First-principles data

formula; case; functional; remark; result
amorphous SiO2 with 4.1 OH per nm², carrying the product of O-H* + Mo(PhEt)2 → O-Mo(PhEt)(PhEt·H)*; reaction Mo(PhEt)(PhEt·H)* + H2 → MoH(PhEt)* + PhEt·H2, 1.45 nm² cell, gas at 10 Pa; transition-state theory on r²SCAN+rVV10; "not checked against measurements; a lower path may exist; one patch of a glass that a learned potential made; the precursor's own reaction is doubtful; the slab has a lower form"; log10(net TOF / s⁻¹) at 150 °C, without competing reactions -13.1
clean (0001) facet of Ru; "H2 adsorbed on a full inhibitor layer of benzaldehyde (bound by benzaldehyde → C7H5O* + ½ H2; 2.5 per nm²), A = 1.57 nm² per cell"; RPBE//r²SCAN+rVV10; "r2SCAN+rVV10 missed its lab check on layers' densities and losses; includes a rearrangement of the surface"; non-dissociative adsorption energy (negative if bound) 0.25 eV
amorphous HfO2 with 6.7 OH per nm²; "reaction [CH3S]* + HfCl4 → Cl* + [CH3S]HfCl3 at a full inhibitor layer of methanethiol (bound by MeSH + OH* → CH3S* + H2O; 3.3 per nm²), 1.19 nm² cell, gas at 10 Pa"; transition-state theory on HSE06-D3(BJ)//r²SCAN+rVV10; "not checked against measurements; from a constrained structure, not a true saddle; one patch of a glass that a learned potential made; the constraint may raise the top; the products lie above the transition state; with estimated vibrations"; lg(k/s⁻¹) for the reaction starting from the adsorbed state, 250 °C 2.1
clean (0001) facet of Co; "reaction [C5H14NSi]* + CoCp(CO)2 → C5H5* + [C5H14NSi]Co(CO)2* (CoCp(CO)2 = dicarbonyl(cyclopentadienyl)cobalt) at a full inhibitor layer of (dimethylamino)trimethylsilane (bound by SiMe3(NMe2) → SiC5H14N* + ½ H2; 2.0 per nm²), less one molecule per cell,, A = 1.47 nm² per cell"; r²SCAN+rVV10; "not checked against measurements; from a constrained structure, not a true saddle"; "TS energy relative to separated reactants -0.25 eV; activation energy Ea referenced to the adsorbed state 2.55 eV"